First-principles data

formula  symmetry  system  theory  remark  result
FePdCu2  P4mm  +2% uniaxial strain along [100]  MGGAC  -  magnetic moment 0.8 Bohr magnetons per atom
CaAs₂  #12  -  LDA  doubtful: it includes the strain energy of another functional's geometry  energy relative to the P21/m phase 105.4 meV atom⁻¹
Nb₃Ru₂Cu  #123  -  HSE12  -  calculated VBM–CBM gap 0.0 eV
Y₃Se₂SF₃  #155  -  r2SCAN  -  wavenumber of the lowest-lying optical phonon at the Brillouin zone centre (negative if imaginary) 114.0 1/cm; ε∞ (isotropic average) 5.699; n∞ (orientational average) 2.387